{"formula": "PbHg2ZnTe4", "sg": "No. 115", "xc": "PBEsol", "remark": "doubtful", "hole effective mass (harmonic mean over directions) [m_e]": 0.214}
{"formula": "B6P3AsSb2", "sg": "No. 156", "xc": "r²SCAN", "hole effective mass (harmonic mean over directions) [m_e]": 0.270, "Hill-averaged shear modulus GH [GPa]": 125.4, "E_Hill [GPa]": 287.8, "single-crystal elastic constant C11 [GPa]": 309.5, "single-crystal elastic constant C12 [GPa]": 51.76}
{"formula": "nitrogen (N)", "sg": "No. 194", "case": "biaxially strained by -2% in the (0001) plane", "xc": "r2SCAN+D3(BJ)", "remark": "doubtful", "hole effective mass (harmonic mean over directions) [m_e]": 3.289}
{"formula": "wurtz-kesterite Li2ZnSnS4", "xc": "r2SCAN+rVV10", "hole effective mass (harmonic mean over directions) [m_e]": 0.775}
{"formula": "C12H8AgN5Se3", "sg": "C2", "xc": "r2SCAN+D3(BJ)", "hole effective mass (harmonic mean over directions) [m_e]": 0.624}
{"formula": "ordered MgGe0.5Si0.5O3", "sg": "No. 9", "xc": "PBEsol", "hole effective mass (harmonic mean over directions) [m_e]": 2.312, "Hill-averaged shear modulus GH [GPa]": 71.61, "E_Hill [GPa]": 178.0, "Poisson's ratio (Hill)": 0.243, "longitudinal sound velocity vl (polycrystalline) [km s⁻¹]": 7.386}
{"formula": "Pb4Zr3O10", "sg": "No. 139", "xc": "PBEsol", "hole effective mass (harmonic mean over directions) [m_e]": 0.579}
{"formula": "CsTlCu2F4", "sg": "I222", "xc": "PBEsol", "hole effective mass (harmonic mean over directions) [m_e]": 2.120}
{"formula": "wolframite-type indium vanadate", "sg": "No. 13", "case": "biaxially strained by +2% in the (100) plane", "xc": "HLE17", "hole effective mass (harmonic mean over directions) [m_e]": 1.384}
{"formula": "Cu2ZrSe2Te", "sg": "No. 44", "xc": "HSE06", "remark": "doubtful", "hole effective mass (harmonic mean over directions) [m_e]": 0.699}
{"formula": "Al5GaN5As", "sg": "P1", "case": "-1.2% biaxial strain in the (001) plane", "xc": "r2SCAN+D3(BJ)-ATM", "hole effective mass (harmonic mean over directions) [m_e]": 0.771, "elastic strain energy [meV/atom]": 3.369, "average in-plane stress (tensile positive) [GPa]": -3.768}
{"formula": "indium sulfide (In2S3)", "sg": "No. 167", "case": "-1% uniaxial deformation along [11-20]", "xc": "PBEsol", "hole effective mass (harmonic mean over directions) [m_e]": 0.657, "elastic strain energy [meV/atom]": 0.547, "uniaxial tensile stress (negative in compression) [GPa]": -0.769}
{"formula": "NiAs-type BaO", "sg": "P63/mmc", "case": "-2% biaxial strain in the (10-10) plane", "xc": "PBEsol", "remark": "doubtful: two programs disagree under PBEsol", "hole effective mass (harmonic mean over directions) [m_e]": 0.764}
{"formula": "AuS2Br", "sg": "No. 20", "xc": "LDA", "remark": "doubtful: it relaxed to a cell whose proportions differ from the given one's by over 8%", "hole effective mass (harmonic mean over directions) [m_e]": 1.030}
{"formula": "hafnium tetrachloride (HfCl4)", "sg": "No. 13", "xc": "rVV10", "remark": "doubtful", "hole effective mass (harmonic mean over directions) [m_e]": 1.528}
{"formula": "Cs2NaRhF6", "sg": "Fm-3m", "xc": "PBEsol", "remark": "doubtful", "hole effective mass (harmonic mean over directions) [m_e]": 9.307}
{"formula": "MgCN2", "sg": "R-3m", "case": "-3% uniaxial strain along [0001]", "xc": "TM", "hole effective mass (harmonic mean over directions) [m_e]": 1.141, "elastic strain energy [meV/atom]": 11.31, "uniaxial tensile stress (negative in compression) [GPa]": -10.88}
{"formula": "BaSCl", "sg": "No. 12", "xc": "LDA", "hole effective mass (harmonic mean over directions) [m_e]": 1.381}
{"formula": "chromium selenide bromide (CrSeBr)", "sg": "No. 12", "case": "lattice parameters set to CrTeBr values", "xc": "rVV10", "hole effective mass (harmonic mean over directions) [m_e]": 2.073, "highest spin magnetic moment among all atomic sites [μB]": 3.048}
{"formula": "γ-Ge3N4", "sg": "Fd-3m", "case": "-0.8% biaxial strain in the (110) plane", "xc": "mBJ", "remark": "doubtful", "hole effective mass (harmonic mean over directions) [m_e]": 0.987}
{"formula": "Cs2Cu2ZrTe4", "sg": "No. 1", "xc": "PBEsol", "remark": "doubtful: the gap is so narrow that the bands may be inverted", "hole effective mass (harmonic mean over directions) [m_e]": 0.485}
{"formula": "Sn3P4", "sg": "P-43m", "case": "+1.6% biaxial strain in the (111) plane", "xc": "PBEsol", "hole effective mass (harmonic mean over directions) [m_e]": 0.392, "median optical transition energy [eV]": 3.032, "elastic strain energy [meV/atom]": 3.615, "average in-plane stress (tensile positive) [GPa]": 1.562}
{"formula": "LaSH", "sg": "No. 187", "xc": "LDA (VWN)", "hole effective mass (harmonic mean over directions) [m_e]": 0.408}
{"formula": "CdTe", "sg": "P42/mnm", "case": "+3.38% shear strain between [001] and [110]", "xc": "GLLB-SC", "hole effective mass (harmonic mean over directions) [m_e]": 0.277, "measured": "unstrained CdTe (F-43m): hole mass 0.72 m_e"}